First-principles data

GW (G0W0@r²SCAN) run on Ba2MgC6O6N6 in R-3 finished: calculated electronic band gap = 6.8 eV